Calculated properties

## Mn2PI (#8), uniaxially strained by -3% along [100]
GGA-PBE results
remark: doubtful
average electron effective mass: 0.58 m_0

## Ga2Al3P2As3 (Imm2)
PET-OMAD-S+D3(BJ) (machine-learned potential) results
volume: 21.2 Å3/atom

## Sn5Si7 (#8)
GGA-PBE results
calculated band gap Eg: 0.29 eV

## NaBiF4 (#166)
r2SCAN+D3(BJ) results
volume: 14.7 Å3/atom

## tetragonal PbTiO3 (#99), +2.4% biaxial strain parallel to (001)
GW (G0W0@PBE) results
calculated minimum vertical band gap: 3.460 eV

## Pb2FeTaO6 (P4/mmm)
PET-OMat-S (machine-learned potential) results
remark: not the ground state
incompressibility: 160 GPa

## GeSiN2O (#9), +1.5% biaxial strain parallel to (001)
GGA-PBE results
remark: doubtful
total energy per atom referenced to zero strain: 4.328 meV/atom

## La2FeTiO6 (P4/mmm)
CHGNet 0.3.0 (machine-learned potential) results
C44: 49.37 GPa
Poisson's ratio (Voigt–Reuss–Hill average): 0.341
longitudinal sound velocity vl (polycrystalline): 6.157 km s⁻¹
isotropic aggregate VS: 3.026 km s⁻¹
Debye temperature (elastic): 436.9 K

## defect chalcopyrite HgGa2S4
GGA-PBEsol results
reciprocal of the direction-averaged inverse hole effective mass: 0.375 m_0

## Hf3P2Se2S (#38), external pressure of 1.5 GPa
GGA-PBE results
unit-cell parameter a: 3.509 Å
lattice constant b: 12.53 Å
c-axis lattice parameter: 7.292 Å
calculated density: 8.157 g/cm^3
mean nearest-neighbor separation: 2.580 Å
min. Se–1NN distance: 2.578 Å

## GaScNAs (#156)
GGA-PBE results
reciprocal of the direction-averaged inverse hole effective mass: 0.215 m_0
polycrystalline shear modulus in the Voigt-Reuss-Hill approximation: 37.87 GPa
isotropic Young's modulus in the Voigt–Reuss–Hill (VRH) scheme: 99.22 GPa
C11: 168.2 GPa
C12: 76.94 GPa

## Ce2LaO3 (#164)
WC results
remark: doubtful
D(E) averaged from about 0.2 eV below to about 0.2 eV above EF: 0.931 states/eV per atom

## NbSiC2 (#160), Pm ordering, 50% unlike pairs
GGA-PBE results
c-axis lattice parameter: 15.82 Å
calculated density: 4.855 g/cm^3
mean nearest-neighbor separation: 1.967 Å

## InGaSb2 (#156)
PET-MAD-S 1.6 (machine-learned potential) results
enthalpy of formation: -0.20 eV atom⁻¹

## BaSrZr2O6 (Cmcm), -0.8% biaxial strain in the (001) plane
r²SCAN results
total energy per atom referenced to zero strain: 2.016 meV/atom
mean in-plane stress σ∥ (positive = tensile): -2.543 GPa

## MnCo (P-6m2), +3% uniaxial strain along [0001]
PET-MAD-S 1.6 (machine-learned potential) results
total energy per atom referenced to zero strain: 11.76 meV/atom
uniaxial stress (tension positive): 12.63 GPa

## NbWS4 (#187), +1.5% biaxial strain parallel to (0001)
GGA-PBE results
calculated band gap Eg: 0.00 eV

## Sr2TiTaO6 (#123), uniaxially strained by +1.5% along [100]
MACE-MPA-0 (machine-learned potential) results
volume: 13.0 Å3/atom

## MoSeTe (#160), +6.75% shear deformation between [1-100] and [11-20]
PBE+D3(BJ) results
mean nearest-neighbor separation: 2.575 Å
min. Te–1NN distance: 2.687 Å
maximum first-shell Te–neighbour separation r_max: 2.735 Å

## CrO3 (#40)
r2SCANh results
calculated band gap Eg: 3.01 eV
lab value: optical gap 2.0 eV

## Ag2CoF4 (#55)
r²SCAN results
maximum local spin moment: 2.760 μ_B

## Na2ScBiSb (#129), +2.4% biaxial strain parallel to (001)
PET-OMat-S (machine-learned potential) results
volume: 32.6 Å3/atom

## LuSiGeTaO8 (#119)
HSE06 results
calculated minimum vertical band gap: 5.319 eV

## WVS4 (#187), +1.5% biaxial strain parallel to (10-10)
PBE+D3(BJ) results
volume: 17.4 Å3/atom